Calculated properties

Q: What does PBEsol give for CsCl-type RuAl?
A: The mean density of states in a window of roughly ±0.4 eV centred on E_F is 0.734 states/eV per atom, the direction-averaged ω_p is 7.871 eV and the directionally averaged resistivity–mean free path product is 5.533 10⁻¹⁶ Ω m².

Q: What does PW91 give for zinc replacing nickel in tetragonal FeCo2Ni in #123 (12.5% Zn doping)?
A: The mean density of states in a window of roughly ±0.4 eV centred on E_F is 0.942 states/eV per atom, the spin polarization around the Fermi energy is -51.37 %, the net magnetic moment of the simulation cell (spin only) is 50.81 Bohr magnetons and the highest spin moment of any atom is 2.693 Bohr magnetons.

Task: estimate the RPBE result for hafnium replacing titanium in cubic TiC (sublattice concentration 1/16).
Answer: mean density of states in a window of roughly ±0.4 eV centred on E_F 0.156 states/eV per atom

Task: estimate the TPSS result for a neutral germanium-site vacancy (site 4 of 4) in trigonal ordered Sn0.75Si1.25GeC in #156 (48-atom supercell) (remark: doubtful: the cells may differ in a second way, such as a distortion that only some of them made, so their differences needn't come from the stated change).
Answer: mean density of states in a window of roughly ±0.4 eV centred on E_F 0.121 states/eV per atom

Q: What does PBE give for iridium replacing cobalt (14-fold site) in tetragonal Ru2Co3Si5 in #123 (sublattice concentration 1/12)?
A: The mean density of states in a window of roughly ±0.4 eV centred on E_F is 0.531 states/eV per atom.

Q: What does PBEsol give for manganese replacing copper in triclinic CuCo2BiO4 in #2 (sublattice concentration 1/4)?
A: The mean density of states in a window of roughly ±0.4 eV centred on E_F is 0.349 states/eV per atom, the spin polarization around the Fermi energy is 0.41 %, the net magnetic moment of the simulation cell (spin only) is 3.373 Bohr magnetons and the highest spin moment of any atom is 2.963 Bohr magnetons.

Q: What does optB86b-vdW give for a neutral interstitial hydrogen atom in orthorhombic ordered Ge0.5Si2.5C in #38 (32-atom supercell)?
A: The mean density of states in a window of roughly ±0.4 eV centred on E_F is 0.189 states/eV per atom.

Q: What does LDA give for rhombohedral ordered InP0.5Sb0.5 in #160?
A: The mean density of states in a window of roughly ±0.4 eV centred on E_F is 0.077 states/eV per atom.